At the PBEsol ΔSCF on r2SCAN geometries level, In on Ge's site next to a vacancy of Ge in diamond-cubic Ge [Fd-3m] (at the measured lattice, charge -1, atom: In with 6 Ge at 2.83 to 2.88 Å, part of the defect) (remark: such values missed their lab check, which had only other elements; the ground state's spin is unsure; one k-point can split like atoms by about 0.3 eV; less sure, as charge may have moved towards the hole) shows an In 3d core-level binding energy shift relative to substitutional In on the Ge site in charge state -1 of 0.27 eV.

At the LAK on r2SCAN geometries level, an In atom (bonded to 7 O; 3.89 Å from the defect) at interstitial H (charge -1; as H on metal; nearest metals In at 1.8 Å, Zn at 2.2 Å, Zn at 2.5 Å, In at 2.7 Å and In at 3.0 Å) in amorphous In-Zn oxide (In:Zn = 2:1) (remark: such values missed their lab check, which had only other elements; a learned potential made the glass; usually not the lowest form at this charge; includes a lasting rearrangement of the glass) shows a QCC C_Q for In-115 of -88 MHz.